{"formula": "SiH2I2 adsorbed on Ni-terminated δ-Ni2Si(100) (axes b < a < c)", "xc": "r²SCAN+rVV10//rev-vdW-DF2", "remark": "the same calculation in rev-vdW-DF2 missed its lab check; an adsorbate has partly split; some starts fell apart, so it may be short-lived", "surface binding energy of the adsorbate, Eb (negative if bound) [eV]": -2.85, "formation energy taking HI(g), SiH₄(g) and H₂(g) as reference states [eV]": -4.26}
{"formula": "reaction Rh(EtCp)* + H* → Rh* + EtCpH* on Rh(211)", "case": "EtCpH: 1-ethylcyclopentadiene", "xc": "optB88-vdW//rev-vdW-DF2", "remark": "the same calculation in rev-vdW-DF2 missed its lab check; the saddle is only one stage's, and another may be higher; DFT didn't follow the whole path; the saddle is mainly another motion than the bond's breaking", "energy barrier measured from the isolated adsorbed reactants [eV]": 1.08}
{"formula": "Hf(NMe2)4 adsorbed on bare TiN(100)", "case": "adsorbed as the whole molecule, 0.86 per square nanometre", "xc": "r²SCAN+rVV10", "E_def(surface) [eV]": 0.59, "adsorbate distortion energy [eV]": 1.92, "E_int between the deformed adsorbate and surface [eV]": -5.50, "non-local van der Waals contribution to the adsorption energy [eV]": -1.27}
{"formula": "clean silicon (100) surface with p(2×2) dimer buckling", "case": "band of the antisymmetric N-C stretch of CH3 bonded to N (mixed with the skeletal bend at Si bonded to N and three Si; rock of CH3 bonded to N; one mode per cell) at the reacting site after the step SiMe3(NMe2) → SiMe3* + NMe2*, lateral cell size 1.2 nm²", "xc": "DFT (PBEsol)", "remark": "the product may have lower forms", "harmonic vibrational wavenumber ν̃ [cm^-1]": 1193}
{"formula": "wurtzite Al0.75Sc0.25N with La on 16.7% of the cation sites", "case": "(0001) film at -3% biaxial strain, one quasi-random Al28Sc12La8N48 cell", "xc": "r2SCAN meta-GGA", "remark": "the same calculation in r2SCAN+rVV10 missed its lab check", "square of the thickness-mode electromechanical coupling factor kt [%]": 3.5}
{"formula": "gas-phase reaction [ZnH(SMe)]2 → 2 ZnH(SMe)", "xc": "a collision-limit estimate on CCSD(T)//PBE0-D3(BJ)", "remark": "not checked against measurements", "log₁₀ of the upper-bound high-pressure-limit rate coefficient in s⁻¹ at 200 °C": 5.3, "log₁₀ of the upper-bound high-pressure-limit rate coefficient in s⁻¹ at 300 °C": 7.6, "log₁₀ of the upper-bound high-pressure-limit rate coefficient in s⁻¹ at 400 °C": 9.3}
{"formula": "Be-substituted rocksalt MgO (1 Be_Mg per 16-f.u. cell)", "case": "0% biaxially strained (001) film, R3m structure, pseudo-cubic axes a ≤ b, single-domain fixed-strain response at 0 K", "xc": "r²SCAN+rVV10 with PBEsol's Born charges and ε∞", "remark": "this method missed its lab check; r2SCAN+rVV10 misses the rise in permittivity seen in real (Be,Mg)O films", "smallest principal value of the zero-frequency dielectric tensor": 9.60, "intermediate principal static relative permittivity": 9.60, "largest principal static dielectric constant": 10.2}
{"formula": "isolated He⁰–Hg⁰ atom pair", "case": "lowest unrestricted SCF solution located", "xc": "scalar-relativistic r²SCAN", "twice the total spin projection (2S_z) at 0.1 Å": 2, "twice the total spin projection (2S_z) at 0.125 Å": 2, "twice the total spin projection (2S_z) at 0.15 Å": 2, "twice the total spin projection (2S_z) at 0.2 Å": 2, "twice the total spin projection (2S_z) at 0.25 Å": 2, "twice the total spin projection (2S_z) at 0.3 Å": 2}